Simulation summary

Compound  Case  Method  Remark  0 K thermochemical limit for the reaction [eV]
the gas-phase dissociative ionization e⁻ + CH3OO → OCH3⁺ (rearranged) + O + 2 e⁻  parent molecule: methylperoxyl radical  r2SCAN-D4//ωB97X-D3(BJ)  not checked against measurements  10.11
the gas-phase dissociative electron attachment e⁻ + LaBr3 → LaBr2⁻ + Br  -  B2GP-PLYP-D3(BJ)//ωB97X-D3(BJ)  not checked against measurements  3.26
the gas-phase dissociative ionization e⁻ + XeF2 → XeF + F⁺ + 2 e⁻  -  PBE0-D3(BJ)//ωB97X-D3(BJ)  not checked against measurements  19.62
gas-phase ion-pair formation e⁻ + BBr3(OMe2) → BBr2(OMe2)⁺ + Br⁻ + e⁻  -  CCSD(T)//ωB97X-D3(BJ)  not checked against measurements  6.12
gas-phase dissociative electron attachment e⁻ + GaH(NMe3) → GaH⁻ + NMe3  -  B2GP-PLYP-D3(BJ)//ωB97X-D3(BJ)  not checked against measurements  0.59
dissociative attachment process e + AlCl3(OH2) → Cl⁻ + AlCl2(OH2) in the gas phase  -  PBE0-D3(BJ)//ωB97X-D3(BJ)  not checked against measurements  1.58
the gas-phase dissociative electron attachment e⁻ + NEtMe2 → NEtMe + CH3⁻  parent molecule: ethyldimethylamine  PBE0-D3(BJ)//ωB97X-D3(BJ)  not checked against measurements  3.19
gas-phase ion-pair formation e⁻ + α-terpinene → C10H15⁺ (SMILES C[C](C)C1=CC=C(C)CC1) + H⁻ + e⁻  parent molecule: 1-isopropyl-4-methyl-1,3-cyclohexadiene  PBE0-D3(BJ)//ωB97X-D3(BJ)  not checked against measurements  8.55
gas-phase ion-pair formation e⁻ + In(CH2SiMe3)Cl2 → In(CH2SiMe3)Cl⁺ + Cl⁻ + e⁻  -  r2SCAN-D4//ωB97X-D3(BJ)  not checked against measurements  6.96
fragmentation of gaseous InO(OH) into InO and OH⁻ upon electron capture  -  CCSD(T)//ωB97X-D3(BJ)  not checked against measurements  1.36
the gas-phase dissociative ionization e⁻ + SiH(OH)2 → SiH(OH)⁺ + OH + 2 e⁻  -  r2SCAN-D4//ωB97X-D3(BJ)  not checked against measurements  12.63
gas-phase dissociative electron attachment e⁻ + TiCp(OMe)3 → Ti(OMe)3⁻ + Cp  -  ωB97M-V//ωB97X-D3(BJ)  not checked against measurements  2.77